Relaxed structures from a DFT study of an O vacancy near the interface of SiO2 on the polar faces of 4H-SiC

They can include metastable forms and reference structures, such as a clean host or a free molecule. Learned potentials proposed many of the starting structures, and made any amorphous part.

A reaction's end (C91H9O62Si120, charge +1), relaxed in HSE06:
282
Lattice="11.0972 0 0 -0.4268 11.089 0 -0.8096 0.6209 25.9901" pbc="T T T"
C 4.086 4.648 0.497
C 4.971 1.645 0.64
C 3.194 7.644 0.618
C 7.994 1.073 0.724
C 0.999 5.324 0.715
C 6.183 6.881 0.702
C 8.309 9.046 0.715
C 10.88 0.131 0.771
C 1.914 2.397 0.759
C 10.043 3.076 0.789
C 7.058 3.91 0.779
C 9.214 6.09 0.797
C 0.211 8.308 0.807
C 5.332 9.833 0.784
C 2.348 10.58 0.759
Si 3.656 2.91 1.231
Si 2.778 5.868 1.17
Si 5.761 5.146 1.296
Si 4.903 8.102 1.336
Si 1.921 8.836 1.346
Si 7.062 10.347 1.272
Si 1.486 0.68 1.389
Si 6.627 2.195 1.356
Si 0.635 3.6 1.383
Si 8.763 4.341 1.388
Si -0.199 6.602 1.44
Si 7.882 7.336 1.356
Si 10.013 9.517 1.39
Si 4.065 11.06 1.367
Si 9.66 1.387 1.497
C 2.771 5.856 3.12
C 6.614 2.164 3.237
C 3.642 2.909 3.157
C 5.745 5.124 3.193
C 7.894 7.331 3.234
C 4.895 8.084 3.215
C 1.926 8.819 3.231
C 7.054 10.327 3.189
C 4.055 11.049 3.242
C 1.489 0.681 3.263
C 9.621 1.402 3.33
C 0.639 3.624 3.259
C 8.755 4.372 3.26
C -0.203 6.585 3.29
C 10.02 9.535 3.264
Si 5.327 3.399 3.842
Si 2.361 4.137 3.818
Si 4.465 6.353 3.823
Si 6.609 8.584 3.834
Si 6.19 0.441 3.862
Si 3.204 1.191 3.858
Si 0.229 1.909 3.92
Si 8.316 2.646 3.889
Si 10.463 4.856 3.891
Si 7.454 5.606 3.854
Si 1.516 7.084 3.85
Si 9.599 7.816 3.89
Si 3.625 9.319 3.866
Si 0.638 10.038 3.883
Si 8.744 10.764 3.899
C 5.322 3.388 5.741
C 2.355 4.133 5.73
C 7.451 5.602 5.744
C 4.463 6.351 5.725
C 1.505 7.081 5.745
C 6.6 8.573 5.732
C 6.18 0.424 5.752
C 3.195 1.18 5.759
C 0.212 1.905 5.792
C 8.307 2.639 5.768
C 10.453 4.856 5.768
C 9.594 7.814 5.77
C 3.618 9.312 5.758
C 0.633 10.037 5.775
C 8.734 10.762 5.778
Si 1.492 0.675 6.402
Si 9.588 1.402 6.383
Si 6.594 2.144 6.375
Si 3.622 2.899 6.386
Si 0.65 3.635 6.378
Si 8.736 4.368 6.37
Si 5.737 5.118 6.358
Si 2.772 5.85 6.38
Si -0.206 6.585 6.369
Si 7.872 7.334 6.359
Si 4.894 8.074 6.369
Si 1.917 8.805 6.389
Si 10.02 9.538 6.397
Si 7.023 10.284 6.394
Si 4.046 11.033 6.39
C 8.732 4.361 8.248
C 5.726 5.115 8.242
C -0.209 6.585 8.245
C 7.862 7.336 8.235
C 1.482 0.673 8.293
C 9.579 1.394 8.255
C 6.581 2.13 8.258
C 3.615 2.888 8.286
C 0.648 3.631 8.257
C 2.762 5.844 8.279
C 4.887 8.068 8.265
C 1.909 8.801 8.28
C 10.013 9.539 8.281
C 7.014 10.283 8.286
C 4.035 11.025 8.288
Si 10.041 3.109 8.845
Si 6.991 3.861 8.833
Si 9.163 6.118 8.82
Si 7.874 0.921 8.912
Si 4.882 1.654 8.941
Si 1.911 2.403 8.925
Si 4.034 4.609 8.918
Si 1.054 5.348 8.908
Si 6.162 6.834 8.887
Si 3.189 7.568 8.915
Si 0.199 8.303 8.898
Si 8.296 9.049 8.898
Si 5.307 9.787 8.922
Si 2.332 10.526 8.917
Si -0.663 11.27 8.906
C 10.045 3.092 10.706
C 6.974 3.846 10.685
C 9.155 6.119 10.669
C 7.87 0.922 10.823
C 1.9 2.405 10.835
C 4.03 4.603 10.828
C 1.045 5.338 10.818
C 6.154 6.828 10.787
C 3.184 7.565 10.822
C 0.187 8.293 10.79
C 8.286 9.043 10.792
C 5.297 9.783 10.83
C 2.319 10.522 10.81
C -0.675 11.273 10.799
C 4.871 1.647 10.874
Si 8.724 4.352 11.088
Si 1.463 0.671 11.414
Si 9.578 1.424 11.446
Si 6.596 2.162 11.45
Si 5.761 5.089 11.389
Si -0.266 6.557 11.389
Si 7.872 7.296 11.38
Si 1.889 8.795 11.419
Si 10.003 9.539 11.385
Si 7.01 10.278 11.432
Si 3.59 2.894 11.506
Si 0.594 3.617 11.454
Si 2.756 5.839 11.451
Si 4.887 8.058 11.465
Si 4.009 10.996 11.488
C 8.724 4.332 12.812
C 1.457 0.666 13.282
C 5.801 5.073 13.275
C -0.299 6.522 13.291
C 7.883 7.261 13.276
C 1.863 8.787 13.3
C 9.996 9.548 13.255
C 7.001 10.272 13.323
C 9.564 1.446 13.424
C 6.604 2.17 13.388
C 0.546 3.615 13.413
C 2.769 5.85 13.358
C 4.895 8.048 13.419
C 3.997 10.974 13.424
C 3.561 2.907 13.483
Si 10.177 4.785 13.84
Si 7.623 5.428 13.788
Si 9.579 7.802 13.829
Si 8.34 2.875 13.869
Si 4.537 6.286 13.926
Si 1.404 7.059 13.89
Si 6.642 8.517 13.946
Si 0.592 10.027 13.878
Si 8.71 10.769 13.913
Si 6.154 0.42 13.964
Si 3.133 1.134 13.995
Si 0.199 1.863 13.992
Si 5.33 3.405 13.964
Si 2.226 4.189 14.037
Si 3.532 9.21 14.05
C 8.706 4.4 15.13
H 1.246 7.13 15.338
O 9.52 7.931 15.462
O 0.62 10.17 15.536
O 8.714 10.505 15.548
O 6.052 0.414 15.589
O 2.892 0.987 15.64
O 5.482 3.61 15.601
O 4.762 6.145 15.563
O 6.962 8.551 15.582
O 0.377 1.627 15.666
O 1.958 4.49 15.655
O 3.277 8.957 15.69
Si 8.46 8.991 16.086
Si 1.454 0.498 16.224
H 8.69 4.442 16.215
Si 5.145 4.892 16.523
Si 6.182 0.743 17.142
H 10.342 1.731 17.053
Si 2.359 5.137 17.085
O 2.409 6.755 17.11
Si 3.053 8.236 17.132
O 7.392 1.785 17.341
O 3.831 4.56 17.411
O 4.833 1.432 17.735
O 6.215 5.225 17.686
O 8.714 8.93 17.658
O 4.522 8.175 17.8
O 9.97 1.517 17.92
O 6.028 10.421 17.908
O 1.038 11.365 17.862
O 2.053 9.054 18.181
O 1.448 4.617 18.317
Si 8.573 2.145 18.375
O 8.692 3.759 18.527
Si 5.547 9.072 18.649
O 8.851 6.454 18.726
Si 8.381 7.987 18.911
Si 1.151 10.152 18.944
Si 4.433 2.189 19.103
O 2.869 2.563 19.182
O 6.787 8.161 19.151
Si 5.801 4.975 19.27
O 5.374 3.425 19.454
Si 8.624 5.044 19.508
Si 1.822 3.709 19.614
H 4.768 5.892 19.742
O 8.165 1.428 19.771
O 4.704 9.52 19.952
O 9.262 8.6 20.117
O 0.465 3.022 20.159
O 7.147 5.155 20.152
O 4.707 1.1 20.268
O 2.333 10.465 20.485
Si -0.807 9.716 20.625
O 9.716 4.851 20.677
Si 4.061 10.709 20.767
O 2.434 4.594 20.852
O 9.439 11 21.123
Si 8.749 1.121 21.234
Si -0.544 3.609 21.294
H 1.821 10.191 21.266
O 9.552 2.432 21.733
O 1.102 6.66 21.72
O 0.028 9.046 21.864
O 7.452 0.814 22.179
Si 1.681 5.205 22.162
O 4.626 10.635 22.254
O 0.411 4.214 22.472
Si 0.284 7.649 22.7
Si 5.72 11.53 23.096
O 10.024 6.892 23.195
O 2.562 5.46 23.488
O 5.272 1.591 23.775
O 1.225 7.954 23.972
O 8.897 4.509 24.105
O 4.197 3.718 24.233
O 9.78 2.059 24.331
O 5.087 6.034 24.3
O 3.98 8.243 24.27
O 6.704 8.284 24.285
O 2.393 10.149 24.312
O 8.759 10.393 24.342
O 0.036 11.299 24.33
O 2.688 1.599 24.354
O 6.225 10.697 24.357
Si 9.636 5.942 24.465
Si 3.715 5.182 24.607
Si 4.142 2.219 24.744
Si 5.348 7.546 24.829
Si 2.483 8.598 24.767
Si 7.37 9.686 24.864
Si 1.533 11.36 24.916
Si 9.665 11.659 24.905
Si 8.83 3.165 25.056
O 7.469 2.189 25.337
O -0.056 5.735 25.283
O 8.586 6.805 25.351
H 1.02 3.023 25.655
H 6.275 4.515 25.675
H -0.626 8.885 25.703
H 4.487 10.462 25.683
